Computed values

| crystal | symmetry | case | functional | emission linewidth at 300 K for electron capture by the +1 charge state [eV] |
|---|---|---|---|---|
| Ba2OSe | Pmn21 | O on Se's site | r2SCAN+rVV10 with HSE06 band edges | 0.48 |